First-principles data

PET-OMat-S (machine-learned potential) run on ordered Ta1.6Nb0.4C [C2/m] (remark: without LO-TO splitting) finished: highest-frequency Γ mode without LO–TO splitting = 663 cm-1
DFT-LDA run on CrPbO4 [Cmmm], (001) biaxial strain, ε = +0.5% finished: magnetization M = 0.32 μ_B/atom